{"formula": "HfF4(100) with one added HfF4 unit", "case": "reaction Hf(NMe2)2* + 2 F* → HfF2(NMe2)2(g) at the added Hf atom (originally bonded to 6 F), 1.52 nm² cell", "xc": "ωB97M-V//r2SCAN+rVV10", "remark": "not checked against measurements", "desorption energy (E_des) of the etch product [eV]": 2.56}
{"formula": "amorphous oxide of In and Ga in the atomic ratio 1:5", "case": "O atom (bonded to 3 Ga; 3.26 Å from the defect) at an O vacancy (charge +2; the missing O was bonded to 3 Ga; nearest metals Ga at 1.8 Å, Ga at 2.3 Å, Ga at 2.4 Å, Ga at 2.5 Å and In at 3.5 Å)", "xc": "HSE06 on r2SCAN geometries", "remark": "such values missed their lab check; a learned potential made the glass", "NQCC C_Q for ¹⁷O [MHz]": 5.20}
{"formula": "α-cristobalite SiO2(101) with 4.9 single silanols per nm²", "case": "band of the Si-O stretch of OH bonded to Si (mixed with the bend of OH bonded to Si; motion of the slab's own bonds; 6 modes per cell) at the reacting site before the step Ru(chd)(CO)3 → Ru(chd)(CO)2* + CO (chd = 1,3-cyclohexadiene), 1.6 nm² cell", "xc": "PBEsol", "remark": "not checked against measurements", "IR intensity per cell from the dynamic dipole normal to the surface [km/mol]": 380}
{"formula": "bare wurtzite ZnO(10-10)", "case": "O atom (in C9H21O3Ti; bonded to C and Ti) of the adsorbed product of the step Ti(OiPr)4 → Ti(OiPr)3* + OiPr*, coverage 0.75 per nm²", "xc": "r2SCAN+rVV10", "remark": "the product may have lower forms", "bond length d(O-C) [angstrom]": 1.42, "bond length d(O-Ti) [angstrom]": 1.77, "height above the topmost non-hydrogen atom of the adsorbate-free surface [angstrom]": 2.6}
{"formula": "gaseous MnCp(C2H4)(CO)2", "case": "name: dicarbonyl(cyclopentadienyl)(ethylene)manganese", "xc": "ωB97M-V//ωB97X-D3(BJ)", "Mn 3d character of the excess-electron orbital in the fragmented anion [%]": 39, "C 2p character of the excess-electron orbital in the fragmented anion [%]": 37, "O 2p character of the excess-electron orbital in the fragmented anion [%]": 20, "fraction of the fragmented anion's excess-electron orbital lying outside the occupied free-atom shells [%]": 4, "RMS orbital radius r_rms of the additional electron in the fragmented negative ion [angstrom]": 1.8}
{"formula": "monoclinic HfO2", "sg": "P21/c", "case": "Os on Hf's site, charge -1, spin 1/2, about C1 symmetry, nucleus: O with 3 Hf at 2.07 to 2.12 Å, 2.69 Å from the atom with the most spin", "xc": "PBEsol on HSE06 geometries", "¹⁷O isotropic hyperfine coupling constant [MHz]": -33.2, "anisotropic ¹⁷O hyperfine coupling constant b (A∥ = a + 2b) [MHz]": -8.32, "¹⁷O quadrupolar coupling constant CQ [MHz]": 0.98, "Voronoi atomic spin population ρ [electrons]": 0.062}
{"formula": "the first intermediate in the aqueous cleavage of the Si-O bond of Si(OH)2F-OH by acid hydrolysis with H3O⁺", "case": "3 further explicit waters, etchant at 1 mol/L, associative path; at this point: adduct", "xc": "B3LYP-D4/C-PCM", "silicon–oxygen separation along the bond to the leaving group [angstrom]": 1.688}
{"formula": "a Si vacancy with added 2 H near the interface of Si4O5N2 on Si(001)", "case": "1.0 Å into the Si from interface 1", "xc": "HISS", "remark": "one site in one model; includes a wider rearrangement of the stack; not checked against measurements", "binding energy of 2 H relative to free atoms (positive = bound), in charge state 0 before and after [eV]": 6.78, "binding energy vs. 2 free H atoms (bound if > 0), Fermi energy at the valence-band maximum of Si [eV]": 6.08, "binding energy relative to 2 free H atoms (positive if bound), Fermi level at mid-gap of Si [eV]": 6.78, "E_bind (positive = bound) referenced to 2 H atoms in vacuum, EF = EC of Si [eV]": 6.78}
{"formula": "gaseous TiCl(OH)", "case": "name: chloro(hydroxo)titanium", "xc": "G0W0@ωB97X-D3(BJ)//ωB97X-D3(BJ)", "remark": "not checked against measurements", "binding energy of the occupied level numbered 1 from the HOMO, degenerate sets counted once [eV]": 7.6, "binding energy of the occupied level numbered 2 from the HOMO, degenerate sets counted once [eV]": 9.0, "binding energy of the occupied level numbered 3 from the HOMO, degenerate sets counted once [eV]": 11.4, "binding energy of the occupied level numbered 4 from the HOMO, degenerate sets counted once [eV]": 12.1, "binding energy of the occupied level numbered 5 from the HOMO, degenerate sets counted once [eV]": 12.3, "binding energy of the occupied level numbered 6 from the HOMO, degenerate sets counted once [eV]": 17.1}
{"formula": "diffusion of the interstitial Al along the Σ3 (111)[1-10] symmetric tilt grain boundary in rock-salt TiN", "xc": "PBEsol", "remark": "not checked against measurements", "defect segregation energy, E_seg, from the TiN bulk to the boundary (negative for attraction) [eV]": -0.17}
{"formula": "Al₂SiO₅-on-GaN heterostructure with (0001) substrate orientation", "case": "added Ge atom (bonded to 3 N at 1.80 to 1.81 Å; 1.3 Å into the GaN from the interface at the Ga face (0001) of GaN) at a Ga dangling bond (backed by three N) with Ge in place of the Ga (charge +2; 1.3 Å into the GaN from the interface at the Ga face (0001) of GaN) in a stack", "xc": "HSE06 ΔSCF", "remark": "atoms' shifts narrowly missed their lab check; one small model of the interface", "Ge 2p binding energy measured from the GaN valence-band maximum minus that of gaseous GeH₄ measured from the vacuum level [eV]": -5.76}
{"formula": "amorphous oxide of Ga and Zn in the atomic ratio 2:1", "case": "O atom (bonded to 2 Ga and 1 Zn; 2.77 Å from the defect) at an O vacancy (charge 0; the missing O was bonded to 2 Ga and 1 Zn; nearest metals Ga at 1.7 Å, Zn at 1.7 Å, Ga at 2.4 Å, Ga at 3.2 Å and Ga at 3.5 Å)", "xc": "r2SCAN", "remark": "such values missed their lab check; a learned potential made the glass; the sign means little, as η is near 1", "NQCC C_Q for ¹⁷O [MHz]": 5.43, "EFG asymmetry parameter η": 0.98}